r2SCAN with HSE06 band edges run on YSc3O6 [P21/m], Mg on Sc's site, site 2e at 0.45 0.25 0.33, in the growth that favours it most finished: defect formation energy E^f for a mid-gap Fermi level = 0.00 eV
HSE06 with a spin-orbit shift run on GeBi2Te4/GaS van der Waals heterostructure finished: computed band gap E_g of GaS = 3.297 eV, computed band gap E_g of GeBi2Te4 = 0.532 eV
r2SCAN meta-GGA run on Y2NiAuGa4 [Amm2] finished: principal component of the electric field gradient at the gold site = 11.5 ×10²¹ V/m², Au-site field-gradient asymmetry parameter = 0.15
r2SCAN with spin–orbit coupling run on CoRuZnGa [I-4m2] finished: MAE per unit volume = -0.62 MJ/m³, magnetocrystalline anisotropy (MCA) = -0.20 meV per magnetic atom
r2SCAN meta-GGA run on CaEu2IrO6 [P21/c] finished: Ir quadrupolar coupling magnitude = 215 MHz, highest Ir NQR frequency = 110 MHz
r2SCAN meta-GGA run on LaPt2Au3 [Imm2] finished: principal component of the electric field gradient at the platinum site = -26.0 ×10²¹ V/m², Pt-site field-gradient asymmetry parameter = 0.04
r2SCAN meta-GGA run on MgAg3Au4 [I4/mmm], 197Au Mössbauer spectrum finished: QS(Au) = -0.75 mm/s, principal component of the electric field gradient at the gold site = -6.23 ×10²¹ V/m², Au-site field-gradient asymmetry parameter = 0.93
r2SCAN meta-GGA run on Mg2InN [R-3m] finished: T_vis of a 10 nm film = 39 %
r2SCAN with spin–orbit coupling run on NiRhPd2 [P4/mmm] finished: orbital magnetic moment of rhodium with spins along c = 0.095 Bohr magnetons, orbital magnetic moment of palladium with spins along c = 0.043 Bohr magnetons, orbital magnetic moment of rhodium with spins along the a axis = 0.100 Bohr magnetons, orbital magnetic moment of palladium with spins along the a axis = 0.040 Bohr magnetons
r2SCAN+rVV10 with HSE06 band edges run on C(110) [Fd-3m] grown on Ge4As2Te7(0001) [R-3m] finished: VBO (C − Ge4As2Te7) = -1.66 eV, CBO (C − Ge4As2Te7) = 3.52 eV
r2SCAN with spin–orbit coupling run on KMnCl3·2H2O [P-1] finished: MAE per unit volume = 0.064 MJ/m³, magnetocrystalline anisotropy (MCA) = 0.070 meV per magnetic atom, anisotropy field = 0.48 T, magnetic hardness parameter √(K/(μ₀M_s²)) = 0.85, theoretical limit of the magnetic energy product (BH)_max = 22 kJ/m³
r2SCAN with HSE06 band edges run on Bi6Ti3TeO18 [P1], Sn_Bi center, 1a site at x = 0, y = 0, z = 0, growth conditions giving the lowest defect formation energy finished: ΔE_f(q = +1) with the Fermi energy at the VBM = -0.06 eV
r2SCAN with spin–orbit coupling run on CrWMoO6 [P-31c] finished: orbital magnetic moment of tungsten with spins along [1 −1 0] = -0.032 Bohr magnetons
r2SCAN meta-GGA run on EuB2O4 [Pbcn], absolute temperature 300 K finished: wavenumber below which vibrational modes carry 50% of the heat current = 203 cm^-1, wavenumber below which vibrational modes carry 90% of the heat current = 823 cm^-1
r2SCAN meta-GGA run on Co4Ir [I4/m] finished: principal component of the electric field gradient at the iridium site = 1.42 ×10²¹ V/m², Ir-site field-gradient asymmetry parameter = 0.00
r2SCAN+rVV10 run on Y2PtSb [Amm2] finished: principal component of the electric field gradient at the platinum site = -6.61 ×10²¹ V/m², Pt-site field-gradient asymmetry parameter = 0.09
HSE06 with spin–orbit coupling run on Ba6Te5Se [C2/m] finished: Seebeck coefficient S of the undoped material in its most conductive direction at 900 K = -389 μV K⁻¹, undoped Seebeck coefficient along the second-best conducting direction at 900 K = -349 μV K⁻¹, zero-doping Seebeck coefficient at 900 K in the third most conductive principal direction = -337 μV K⁻¹
r2SCAN+rVV10 run on KP [P212121] finished: per-axis rms displacement of K atoms from equilibrium at 298 K = 0.163 angstrom, per-axis rms displacement of P atoms from equilibrium at 298 K = 0.125 angstrom
r2SCAN meta-GGA run on Ti4Ir2O [Fd-3m] finished: principal component of the electric field gradient at the iridium site = 6.62 ×10²¹ V/m², Ir-site field-gradient asymmetry parameter = 0.00, Ir quadrupolar coupling magnitude = 131 MHz, highest Ir NQR frequency = 65.3 MHz
r2SCAN meta-GGA run on ζ-V2O5 finished: per-axis rms displacement of V atoms from equilibrium at 0 K = 0.040 angstrom, per-axis rms displacement of O atoms from equilibrium at 0 K = 0.061 angstrom
r2SCAN meta-GGA run on SrFeRhP2 [I-4m2] finished: elastic modulus c66 = 32.0 GPa
HSE06 with spin–orbit coupling run on IrS2 [Pnma] finished: undoped thermopower at 600 K with ∇T along c = -331 μV K⁻¹, undoped thermopower at 900 K with ∇T along c = -235 μV K⁻¹
r2SCAN meta-GGA run on Sc7HfZr4 [P2/m] finished: energy above hull (E_hull) = 50 meV atom⁻¹
HSE06 with spin–orbit coupling run on La2SiO4(CO3) [P-1], conduction electrons finished: S (300 K, doping 1e+18 cm⁻³) = -663 μV K⁻¹, S (300 K, doping 1e+19 cm⁻³) = -465 μV K⁻¹, S (300 K, doping 1e+20 cm⁻³) = -269 μV K⁻¹, S (300 K, doping 1e+21 cm⁻³) = -88 μV K⁻¹
HSE06 with spin–orbit coupling run on MoCr2Si6 [C222] finished: thermoelectric power of the undoped crystal at 600 K with density-of-states scattering = 262 μV K⁻¹, thermoelectric power of the undoped crystal at 900 K with density-of-states scattering = 278 μV K⁻¹
r2SCAN with spin–orbit coupling run on SrCrN2 [P21/c] finished: Cr orbital magnetic moment (spin quantization axis along [1 0 −0.84]) = -0.018 Bohr magnetons, Cr orbital magnetic moment (spin quantization axis along [0.86 0 1]) = -0.014 Bohr magnetons
r2SCAN meta-GGA run on Cu4AuGa2 [Immm], 197Au Mössbauer spectrum finished: QS(Au) = -1.67 mm/s, principal component of the electric field gradient at the gold site = -14.4 ×10²¹ V/m², Au-site field-gradient asymmetry parameter = 0.76
r2SCAN meta-GGA run on Nb2RhIr3 [Cmmm] finished: Nb-site field-gradient asymmetry parameter = 0.13, Rh-site field-gradient asymmetry parameter = 0.86
r2SCAN+rVV10 with HSE06 band edges run on Fd-3m C(110) on Pbam Pb3O4(100) (remark: this method missed its lab check) finished: VBO (C − Pb3O4) = -0.01 eV, CBO (C − Pb3O4) = 3.58 eV
r2SCAN with spin–orbit coupling run on Co4IrGa5 [P4/mmm] finished: MAE per unit volume = 0.31 MJ/m³, magnetocrystalline anisotropy (MCA) = 0.058 meV per magnetic atom
r2SCAN with HSE06 band edges run on Cd3(AsO4)2 [P21/c], W_As center, crystallographic site 4e at (0.39, 0.09, 0.19), synthesis conditions most favoring the defect finished: defect formation energy E^f for a mid-gap Fermi level = -0.48 eV
r2SCAN meta-GGA run on ordered BeSe0.5S0.5 [P-4m2] (remark: signs depend on the cell's orientation) finished: linear electro-optic coefficient r13 = 0.26 pm/V, linear electro-optic coefficient r51 = 0.26 pm/V